{"formula": "gas-phase reaction InCl2(SMe) → InCl2 + SMe", "xc": "r²SCAN-D4//PBE0-D3(BJ)", "remark": "not checked against measurements", "bond dissociation enthalpy at 298 K [kJ/mol]": 257.5}
{"formula": "β-Si3N4", "case": "Ta_Si center, net spin moment: 0 μB for charge -1, 1 μB for charge -2", "xc": "hybrid DFT (HSE06)", "remark": "the spin is unsure; such values missed their lab check", "relaxation energy (charge -1, from the geometry of charge -2) [eV]": 0.77, "Huang Rhys factor (charge -1, from the geometry of charge -2)": 17, "effective phonon energy (charge -1, along the -1/-2 configuration coordinate) [meV]": 36, "relaxation energy (charge -2, from the geometry of charge -1) [eV]": 0.74, "Huang Rhys factor (charge -2, from the geometry of charge -1)": 16, "effective phonon energy (charge -2, along the -1/-2 configuration coordinate) [meV]": 37}
{"formula": "amorphous mixed oxide of indium, gallium and zinc in the atomic proportions 1:3:6", "case": "Zn atom (bonded to 4 O at 1.89 to 2.12 Å), quenched, defect-free, sample ID 3", "xc": "LAK on r²SCAN geometries", "remark": "such values missed their lab check; a learned potential made the glass", "quadrupole coupling C_Q of ⁶⁷Zn [MHz]": 26.0}
{"formula": "alpha-quartz SiO2", "case": "V_O-As_Si associate, μ_tot(q = +1) = 0 μB, μ_tot(q = 0) = 1 μB, q = +1 in a metastable atomic configuration", "xc": "DD-r²SCAN", "remark": "such values missed their lab check", "vertical emission energy if radiative (electron capture at charge +1) [eV]": 2.03, "vertical photoionization energy (electron release from charge 0) [eV]": 6.39, "vertical emission energy if radiative (hole capture at charge 0) [eV]": 4.19, "vertical photoionization energy (hole release from charge +1) [eV]": 8.56}
{"formula": "(001)-oriented monoclinic HfO2 after surface hydroxylation (7.6 × 10¹⁴ OH/cm² in bridging sites)", "case": "C atom (in C3H9Si; bonded to 3 H and Si; one of 3 alike) of the adsorbed product of the step O-H* + SiMe3(NMe2) → O-SiMe3* + HNMe2, adsorption density 0.95 nm⁻²", "xc": "HSE06 ΔSCF on r²SCAN+rVV10 geometries", "remark": "not checked against measurements; the product may have lower forms", "core-level C 1s binding-energy shift (relative to C bonded to 3 H and Si in gaseous SiMe3(NMe2)) [eV]": -0.70}
{"formula": "amorphous InGaZnO4", "case": "reaction In-O + H2O → In-OH + H-O of one molecule with one In-O bond, at one 2.12 Å bond picked for a low transition state, with the attacked In bonded to 6 O, and the leaving O to 1 Zn and 2 In at angles of 116° and 138° to the bond", "xc": "r²SCAN+rVV10", "remark": "this method missed its lab check on reaction energies; a learned potential made the glass; other bonds change too; the search is unsure in glasses with a metal; the attacked bond doesn't fully break", "reaction energy (from the free gas and the empty glass, negative if favourable) [eV]": -0.55}
{"formula": "CHF3 adsorbed on fluorinated wurtzite ZnO(10-10), with 11.9 F per nm²", "case": "coverage 0.75 per nm², intact", "xc": "r²SCAN+rVV10", "remark": "not checked against measurements; the surface is metastable, as it has a lower form", "adsorption energy (negative if bound) [eV]": -0.43}
{"formula": "Si0.5Ge0.5(100)-(2×1), with one H on each dimer atom", "case": "C atom (in C3H7O; bonded to H, O and 2 C) of reacted acetone (turned into C3H7O (with H from the slab, on Si)), coverage 0.82 per nm²", "xc": "r²SCAN ΔSCF on r²SCAN+rVV10 geometries", "remark": "one random arrangement of the alloy; other products may be lower", "core-level C 1s binding energy (from the vacuum level of the adsorbate-free surface, calibrated to one measured line) [eV]": 290.92}
{"formula": "clean Cu(111) surface", "case": "inhibitor layer of 1,2-ethanedithiol (bound by ethanedithiol → C2H5S2* + ½ H2), in-plane cell area 1.48 nm²", "xc": "optB88-vdW//r²SCAN+rVV10", "remark": "r2SCAN+rVV10 missed its lab check on layers' densities and losses", "saturation coverage (until sites run out or further molecules gain over 1.2 eV less than the first) [molecules per nm²]": 6.1}
{"formula": "(2×2)-O/Ru(0001) (0.25 ML, hcp hollow)", "case": "Ge atom (in GeH3; bonded to 3 H, and to 3 Ru of the surface) of reacted GeH4 (split into GeH3 (on Ru) and H (on Ru)), adsorption density 0.99 nm⁻²", "xc": "RPBE ΔSCF on r²SCAN+rVV10 geometries", "remark": "not checked against measurements; a 3p hole stands in for the 3d one; other products may be lower", "core-level Ge 3d5/2 binding-energy shift (relative to Ge bonded to 4 H in gaseous GeH4, after adding the adsorbate-free surface's work function) [eV]": -2.51}
{"formula": "polar orthorhombic (Pca21) Hf0.5Zr0.5O2 with Mn on 6.25% of the cation sites and compensating vacancies on 3.12% of the O sites", "case": "stress-free, one quasi-random Hf15Zr15Mn2O62 cell, lowest unconstrained path found for polarization reversal in 32 formula units", "xc": "DFT (r2SCAN)", "remark": "not checked against measurements", "switching barrier [meV per formula unit]": 37.4}
{"formula": "the gas-phase dissociative electron attachment e⁻ + HfI(NMe2)2 → Hf(NMe2)2⁻ + I", "xc": "PBE0-D3(BJ)//ωB97X-D3(BJ)", "remark": "not checked against measurements; includes a large, rough spin-orbit shift", "thermochemical threshold energy at 0 K [eV]": 3.80}
{"formula": "clean Co(0001) surface", "case": "bis(dimethylamino)dimethylsilane adsorbed, 0.84 nm² slab cell, gas phase at 10 Pa", "xc": "transition-state theory on optB88-vdW//r²SCAN+rVV10", "remark": "not checked against measurements; crowded by its periodic images", "log10 of the equilibrium fractional coverage by the intact molecule, ignoring reactions (250 °C)": -4.9}
{"formula": "the gas-phase reaction MoEt6 + NH3 → MoEt5(NH2) + C2H6", "xc": "CCSD(T)//PBE0-D3(BJ)", "remark": "not checked against measurements", "reaction enthalpy at 298 K [kJ/mol]": -99.2}
{"formula": "a-TiO2 with a surface OH coverage of 4.1 per nm²", "case": "reaction O-H* + MoOF4 → O-MoOF3* + HF, 1.46 nm² slab cell, gas phase at 10 Pa", "xc": "transition-state theory on HSE06-D3(BJ)//r²SCAN+rVV10", "remark": "not checked against measurements; one patch of a glass that a learned potential made", "Arrhenius activation energy of desorption of the gaseous product (250 °C) [eV]": 0.35, "log10 of the rate constant of desorption of the gaseous product in s⁻¹ (250 °C)": 12.6}
{"formula": "the reaction CH3CCH2* → CH3CCH* + H* on Mo(110)", "xc": "r²SCAN+rVV10//rev-vdW-DF2", "remark": "the same calculation in rev-vdW-DF2 missed its lab check; no saddle, as the path falls straight to the products; the top lies below the separated reactants or products", "energy of the proposed path's top above the adsorbed reactant [eV]": -0.07}
{"formula": "amorphous In-Ga-Zn oxide (In:Ga:Zn = 1:3:2)", "case": "O atom (bonded to 2 Ga and 1 Zn; 3.78 Å from the defect) at interstitial H (charge -1; as a hydroxyl; nearest metals Zn at 2.4 Å, In at 2.7 Å, In at 2.8 Å, Ga at 2.8 Å and Ga at 3.0 Å)", "xc": "LAK on r²SCAN geometries", "remark": "such values missed their lab check; a learned potential made the glass; it may ionize in a larger cell; metals trap two of the electrons, and in HSE06 such forms are almost never as stable as charge +1", "quadrupole coupling C_Q of ¹⁷O [MHz]": 4.60}
{"formula": "Si–N bond-breaking reaction between OH⁻ and a cluster mimicking silicon nitride (Si(NH2)3-NH2) under aqueous conditions", "case": "3 additional explicit H₂O, etchant at 1 mol L⁻¹, associative reaction path", "xc": "ωB97M-V/SMD//B3LYP-D4", "remark": "this method missed its lab check", "Gibbs energy of the reactant complex relative to the separated reactants (25 °C) [kJ/mol]": 31.0, "Gibbs energy of the first transition state relative to the separated reactants (Si-O forms, 25 °C) [kJ/mol]": 70.4, "Gibbs energy of the first intermediate relative to the separated reactants (adduct, 25 °C) [kJ/mol]": 46.7, "Gibbs energy of the second transition state relative to the separated reactants (H transfer, 25 °C) [kJ/mol]": 47.4, "Gibbs energy of the second intermediate relative to the separated reactants (adduct, 25 °C) [kJ/mol]": 29.7, "Gibbs energy of the product complex relative to the separated reactants (25 °C) [kJ/mol]": -34.7}
{"formula": "diamond cubic Si", "sg": "Fd-3m, #227", "case": "H_i-C_i associate, charge +1, Cs symmetry, atom: the defect's H, with 1 C as neighbours", "xc": "DFT (r2SCAN)", "on-site force constant (stiffest axis, with all other atoms held) [eV/Å²]": 30.1, "on-site force constant (middle axis, with all other atoms held) [eV/Å²]": 4.08, "on-site force constant (softest axis, with all other atoms held) [eV/Å²]": 3.37, "harmonic zero-point energy with H less that with D [meV]": 86}
{"formula": "dissociation of adsorbed Ta(C2H5)I4 into adsorbed TaI4 and C2H5 on the Al-terminated Al3Ta(110) surface", "xc": "harmonic transition-state theory on rev-vdW-DF2", "remark": "this method missed its lab check on barriers", "log10 of the forward rate constant in s⁻¹ (200 °C)": 9.4, "log10 of the forward rate constant in s⁻¹ (300 °C)": 10.0, "log10 of the forward rate constant in s⁻¹ (400 °C)": 10.4, "log10 of the backward rate constant in s⁻¹ (300 °C, per site at unit coverages)": 0.0}
{"formula": "N-doped m-HfO2 (P21/c), 9.38% of anion sites substituted, with 4.69% compensating O vacancies", "case": "variable-cell relaxation to zero stress, Hf32O55N6 supercell", "xc": "DFT-LDA", "remark": "not checked against measurements", "mean optical permittivity": 5.25}
{"formula": "gaseous CF3CH2I", "case": "name: 1,1,1-trifluoro-2-iodoethane", "xc": "CCSD(T)//ωB97X-D3(BJ)", "vertical ionization energy [eV]": 9.90, "adiabatic ionization energy [eV]": 9.80}
{"formula": "interstitial F in amorphous In-Ga-Zn oxide (In:Ga:Zn = 10:1:1)", "case": "at a site where it rests at charge -1 as a fluoride ion, with F bonded to Zn at 2.05 Å, In at 2.33 Å, In at 2.35 Å, Fermi level at the conduction band minimum, against ½F2", "xc": "HISS", "remark": "a learned potential made the glass; not checked against measurements; one site in one model", "formation energy (charge -1) [eV]": -3.22}
{"formula": "three-coordinated Si defect (2 × Si, 1 × O neighbors) near the interface of Si(001) with a SiO2/HfO2 stack, SiO2 next to the Si", "case": "0.5 Å into the Si from interface 4, the lower (001) face of Si against SiO2, total charge 0, reaction: Si-H + H′2 → Si-H′ + HH′", "xc": "r²SCAN+rVV10", "remark": "one path at one site in one model; the same calculation in HSE06 missed its lab check", "energy of the transition state relative to the neutral passivated site alone and H2 in the gas [eV]": 2.02, "energy of the final state relative to the neutral passivated site alone and H2 in the gas [eV]": -0.27}
{"formula": "clean Si(001)-2×1, strained by −3.0% in its plane", "case": "neutral C atom on Si's site, A_cell = 2.22 nm²", "xc": "HSE06-D3(BJ)//r²SCAN+rVV10", "remark": "includes a rearrangement of the surface; its k-points omit Γ, so the gap may be too wide", "theoretical gap of the thin slab with its surface states (with C in the third atomic layer (under a dimer row)) [eV]": 1.09, "highest occupied level of the slab (with C in the third atomic layer (under a dimer row), relative to vacuum) [eV]": -5.44, "lowest unoccupied level of the slab (with C in the third atomic layer (under a dimer row), relative to vacuum) [eV]": -4.35, "theoretical gap of the thin slab with its surface states (with C in the ninth atomic layer) [eV]": 1.06, "highest occupied level of the slab (with C in the ninth atomic layer, relative to vacuum) [eV]": -5.44, "lowest unoccupied level of the slab (with C in the ninth atomic layer, relative to vacuum) [eV]": -4.38}
{"formula": "the gas-phase reaction CaMe2 → CaMe + Me", "xc": "ωB97M-V//PBE0-D3(BJ)", "remark": "not checked against measurements", "bond dissociation enthalpy at 298 K [kJ/mol]": 221.1, "Gibbs energy of reaction at 298 K and 1 bar [kJ/mol]": 187, "Gibbs energy of reaction at 500 K and 1 bar [kJ/mol]": 161, "Gibbs energy of reaction at 700 K and 1 bar [kJ/mol]": 135}
{"formula": "V_O near the a-HfO2/a-Al2O3 interface", "case": "at a depth of 5.2 Å in amorphous HfO2 from interface 2, 4-fold coordinated by Hf", "xc": "TASK", "remark": "one site in one model; a metastable level in HSE06; a lower structure may be missing; the same calculation in HSE06 missed its lab check", "transition level above valence band of amorphous HfO2 (+2/+1) [eV]": 3.51}
{"formula": "4.5 HCl/nm² adsorbed on hydroxylated monoclinic ZrO2(-111) with an initial bridging-OH coverage of 4.5 nm⁻²", "case": "reaction HCl(g) → HCl(surface, split or whole), 1.33 nm² slab cell", "xc": "HSE06//r²SCAN+rVV10", "remark": "not checked against measurements; a rebuilt layer, which a real surface needn't reach", "mean reaction energy (from zero up to this coverage) [eV]": -1.38, "mean reaction energy (from 3.0 per nm² up to this coverage) [eV]": -1.05}
{"formula": "TiN(100) (clean surface)", "case": "(1-ethyl-1,4-cyclohexadiene)(ethylbenzene)ruthenium adsorbed on a full inhibitor layer of aniline (bound by aniline → C6H6N* + ½ H2; 4.5 per nm²), 1.78 nm² slab cell, gas phase at 10 Pa", "xc": "transition-state theory on optB88-vdW//r²SCAN+rVV10", "remark": "not checked against measurements; its electronic state is in doubt; with estimated vibrations", "log10 of the equilibrium fractional coverage by the intact molecule, ignoring reactions (250 °C)": -8.7}
{"formula": "a single Cu adatom on monolayer h-BN", "xc": "r²SCAN+rVV10", "remark": "this method missed its lab check on barriers", "hopping diffusion barrier in the easiest direction [eV]": 0.147}
{"formula": "B2 RhAl", "case": "r2SCAN-optimized geometry", "xc": "PBEsol + Boltzmann transport with a constant mean free path", "remark": "the same calculation in r2SCAN missed its lab check; the mean Hall coefficient's sign depends on the scattering that is assumed", "ordinary weak-field Hall coefficient at 295 K (negative if electron-like) [×10⁻¹⁰ m³/C]": -1.99}
{"formula": "hexagonal Zr5Pb3Sn", "sg": "P63/mcm, #193", "case": "r2SCAN-optimized geometry", "xc": "PBEsol + Boltzmann transport with a constant mean free path", "remark": "the same calculation in r2SCAN missed its lab check; so anisotropic that a polycrystal's value can lie far from the mean", "ordinary weak-field Hall coefficient at 295 K (negative if electron-like) (field along a) [×10⁻¹⁰ m³/C]": -0.153, "ordinary weak-field Hall coefficient at 295 K (negative if electron-like) (field along c) [×10⁻¹⁰ m³/C]": 9.11, "ordinary weak-field Hall coefficient at 295 K (negative if electron-like) (averaged over directions) [×10⁻¹⁰ m³/C]": 2.93}